Q: What does r2SCAN+rVV10 give for CaLa3P4 (space group Pm-3m)?
A: The plasma frequency is 2.89 eV, the rms Fermi velocity is 3.55 ×10⁵ m/s and the resistivity times mean free path is 21.5 ×10⁻¹⁶ Ω m².

Q: What does DFT-r2SCAN give for Ni₃MoTe₄ (space group P4̄3m, No. 215)?
A: The mean Bader basin volume (Ni) is 15.2 Å³, the mean Bader basin volume (Mo) is 16.5 Å³ and the mean Bader basin volume (Te) is 31.8 Å³.

Task: estimate the DFT-r2SCAN result for LaNiCuP₂ (space group I4̄m2, No. 119).
Answer: reflectance (450 nm) 43 %, reflectance (550 nm) 40 %, reflectance (633 nm) 45 % and reflectance (650 nm) 47 %

Q: What does DFT-HSE06 give for La₂ZnCoO₆ (space group R3̄, No. 148)?
A: The calculated band gap is 2.48 eV.

Task: estimate the DFT-r2SCAN result for Co₂SbTe₃ (space group Pm, No. 6).
Answer: site moments (Sb) -0.06 μB

Task: estimate the DFT-r2SCAN result for HfWZn₄ (space group F4̄3m, No. 216).
Answer: electrons per atom (filled shells, Hf 5d) 3.7, band centre from the Fermi level (filled shells, Hf 5d) -1.82 eV, electrons per atom (filled shells, W 5d) 5.5, band centre from the Fermi level (filled shells, W 5d) -1.31 eV, electrons per atom (filled shells, Zn 3d) 9.9 and band centre from the Fermi level (filled shells, Zn 3d) -7.41 eV

Task: estimate the DFT-r2SCAN result for NaAlSn₂F₈ (space group P1̄, No. 2).
Answer: electron mass (at 10° from the normal to the ac plane) 0.80 m_e, electron mass (at 12° from [10−1]) 1.2 m_e and electron mass (at 13° from [101]) 2.6 m_e

Task: estimate the DFT-r2SCAN result for BaNiCuSb₂ (space group I4̄m2, No. 119).
Answer: resistivity times mean free path along worst axis 29.1 ×10⁻¹⁶ Ω m²

Q: What does r2SCAN+rVV10 give for Cs8H3Br4Cl (space group R-3m)?
A: The hole mass (in the ab plane) is 14 m_e and the hole mass (along c) is 21 m_e.

Q: What does r2SCAN+rVV10 give for IrI2Cl (space group C2/m)?
A: The mean Bader charge (Ir) is 0.43 e, the mean Bader charge (I) is 0.00 e and the mean Bader charge (Cl) is -0.43 e.

Q: What does DFT-HSE06 give for CaZnAsCl (space group R3̄m, No. 166)?
A: The calculated least direct gap is 1.78 eV and the calculated band gap with spin-orbit coupling is 1.70 eV.

Q: What does DFT-r2SCAN give for Cu₂NiTi₃S₈ (space group R3̄m, No. 166)?
A: The electrons per atom (filled shells, Cu 3d) is 9.6, the band centre from the Fermi level (filled shells, Cu 3d) is -2.35 eV, the electrons per atom (filled shells, Ni 3d) is 8.5, the band centre from the Fermi level (filled shells, Ni 3d) is -2.51 eV, the electrons per atom (filled shells, Ti 3d) is 2.6 and the band centre from the Fermi level (filled shells, Ti 3d) is -3.32 eV.

Task: estimate the DFT-r2SCAN result for ZrSn₃F₁₀ (space group Cmcm, No. 63).
Answer: hole mass (along c) 4.0 m_e and hole mass (along a) 20 m_e

Task: estimate the DFT-r2SCAN result for LaRuPO (space group P4/nmm, No. 129).
Answer: bulk modulus 114 GPa

Task: estimate the DFT-r2SCAN result for Sc₄AuCBi (space group Cmcm, No. 63).
Answer: resistivity times mean free path along worst axis 45.4 ×10⁻¹⁶ Ω m²

Q: What does r2SCAN+rVV10 give for ordered Cs₁.₅Rb₀.₅TlH₃ (space group P3̄m1, No. 164)?
A: The formation energy is -0.22 eV per atom.